First-principles data

Compound	Symmetry	Case	Theory	Result
3R-CuInO2(01-15) slab	-	a half layer of InO2 termination above Cu	r²SCAN	energy of occupied surface states above the valence band maximum 0.39 eV; energy of the lowest unoccupied surface state below the CBM 0.17 eV; mean tensile surface stress (τ11 + τ22)/2 1.3 N/m
tetragonal UCu2Ge2(1 0 3) slab	I4/mmm	Cu termination above Ge	r²SCAN	work function φ 3.98 eV